DFT results

We ran DFT (r2SCAN) on the C14 MgIr₂(101̄2) surface and found that its surface energy per unit area is 1.93 J m-2.

When the Ag₂HgGeTe₄(101) surface [I4̄2m] is calculated with r2SCAN+rVV10 (remark: perhaps lowered by a distortion), the surface energy per unit area is 0.36 J m-2.

We ran DFT (r2SCAN) on LaPtGaH2 [P63/mmc] and found that its bulk modulus B0 is 89 GPa.

When the SrLa₇Cu₄Sn₄O₂₄(101̄) surface [Pm] is calculated with DFT (r2SCAN) (remark: on the first side of (10−1), next to Cu and O), the r2SCAN E_act for H₂_ads dissociation is 0.46 eV, the kinetic barrier to dissociative adsorption of H₂ gas with the r2SCAN meta-GGA is 0.338 eV and the TS energy for H₂ bond scission calculated with the r2SCAN meta-GGA is 0.34 eV.

We ran DFT (r2SCAN) on GdScO₃ [Ibca] and found that its largest atomic magnetic moment is 6.83 μ_B, its magnetization is 0.00 T and its energy gain of the FM state over the most stable alternative spin configuration is -3 meV per magnetic atom.

When the Mg₄NiRh(321) surface [I422] (no spin) is calculated with r2SCAN+rVV10, the surface energy per unit area is 1.39 J m-2.

When Hf₂Ni₃Cu₄ [C2/m] is calculated with DFT (r2SCAN), the average vacancy-set energy is 1.81 eV.

When Zr₅Sn₅O₁₄ [P1] is calculated with r2SCAN+U+rVV10, the atomic volume is 15.0 Å3/atom.

We ran RPA on RPBE's orbitals, for r2SCAN+rVV10's lowest face on AlB₂ [P6/mmm] and found that its surface energy in the random phase approximation is 1.18 J m-2.

We ran r2SCAN+rVV10 on SrPt4As6 [C2/c] and found that its G-modulus is 62 GPa and its modulus of elasticity is 160 GPa.

We ran hybrid DFT (HSE06) on Rb3Li(O2)4 [I4/mmm] and found that its calculated band gap Eg is 0.31 eV.

We ran r2SCAN+rVV10 on CdZnSi₂P₄ [I4̄] and found that its bulk modulus B0 is 90 GPa.

We ran DFT (r2SCAN) on AlZr₄Se₈ [F4̄3m] and found that its E_form is -1.45 eV per atom.

When TaGe₃₂Si₃₁ [P4̄3m] is calculated with DFT (r2SCAN), the G-modulus is 49 GPa and the modulus of elasticity is 123 GPa.

We ran DFT (r2SCAN) on Ca₄Ti₃SnSi₄O₂₀ [P1̄] and found that its bulk modulus B0 is 132 GPa.

When MnFeGa₂ [P4/mmm] is calculated with DFT (r2SCAN), the net spin moment is 0.18 Bohr magnetons per atom.

When MoAl2 [Cmcm] is calculated with DFT (r2SCAN), the E_form is -0.32 eV per atom.

When Sc₃Ge₇ [Cmmm] is calculated with DFT (r2SCAN), the bulk modulus B0 is 86 GPa.

When YAu4Zn6 [P-6m2] is calculated with DFT (r2SCAN), the density is 10.93 g/cm^3, the energy above the convex hull of competing phases is 15 meV per atom, the E_coh is 2.79 eV per atom and the DOS(EF) is 0.37 per eV per atom.

We ran DFT (r2SCAN) on helium in an interstitial position (Heᵢ) in Hf₅ZrC₄ [C2/m] and found that its binding energy of a single interstitial He atom is -2.43 eV, its volume change on inserting one He atom is 5.1 Å3 and its difference in total cell magnetic moment (with minus without one interstitial He atom) is 0.00 μ_B.

We ran r2SCAN+rVV10 on the BaPbSi₂O₆(010) surface [Cmcm] and found that its electron affinity Eea calculated with a semilocal XC functional is 0.34 eV and its semi-local DFT ionization potential (IP) is 4.75 eV.

When Ho₃Pt₂Ga₉ [Immm] is calculated with DFT (r2SCAN), the G-modulus is 60 GPa and the modulus of elasticity is 149 GPa.

When ScPtIn [P6̄2m] is calculated with r2SCAN+rVV10, the density is 10.25 g/cm^3, the energy above the convex hull of competing phases is -37 meV per atom, the E_coh is 5.35 eV per atom and the DOS(EF) is 0.74 per eV per atom.

We ran DFT (r2SCAN) on Ti5Re11 [Pm-3m] and found that its net spin moment is 0.00 Bohr magnetons per atom.

When the C40 NbSi₂(112̄1) surface is calculated with DFT (r2SCAN), the WF is 4.32 eV. Experiment gives NbSi2 (P6222) a work function of 4.18 eV (298 K).

We ran DFT (r2SCAN) on Mn₄RhS₈ [C2/m] and found that its elongation of the equilibrium crystal habit is 1.37, its Wulff shape flatness is 1.07, its area fraction of the dominant facet family in the Wulff shape is 70 %, its area-weighted mean surface energy from the Wulff construction is 0.43 J m-2, its formation energy of a 5 nm nanoparticle is -0.728 eV per atom and its Wulff crystal sphericity is 0.82.

When Sc₂TeSe₂ [Immm] is calculated with derived from a search for surface states (r2SCAN) (remark: may differ on a face or cut of like energy), the surface-to-bulk band gap ratio (semilocal DFT) is 100 %.

We ran DFT (r2SCAN) on Y₃InN₂ [P6₃/mmc] and found that its area-weighted mean surface energy from the Wulff construction is 1.23 J m-2, its area fraction of the dominant facet family in the Wulff shape is 45 %, its Wulff shape flatness is 1, its elongation of the equilibrium crystal habit is 1.4, its Wulff crystal sphericity is 0.92 and its formation energy of a 5 nm nanoparticle is -1.280 eV per atom.

We ran r2SCAN+rVV10 on Mg₂Ag₅Zn₅ [C2/m] and found that its E_form is -0.08 eV per atom.

When the (11-1) surface of LaCuTeS [P21/c] is calculated with DFT (r2SCAN), the surface energy per unit area is 0.49 J m-2.

When the InGaTe₃(110) surface [Cc] is calculated with r2SCAN+rVV10 (remark: may be polar), the surface energy per unit area is 0.51 J m-2.

When the Zr₄Al₂S(0001) surface [R3̄m] is calculated with DFT (r2SCAN), the H₂ adsorption energy ΔE_ads in the molecular state from r2SCAN is -0.15 eV.